Calculated properties

- GeSiO4 (R-3m): PW91 theoretical band gap 3.65 eV
- S2SeTeZn4 (P3m1): HSE theoretical band gap 1.30 eV
- Pd2Si3 (P-3m1): LDA (VWN) theoretical band gap 0.00 eV
- spinel Na2O4W, uniaxial strain ε = -4.5% along [111]: r2SCAN0 theoretical band gap 7.84 eV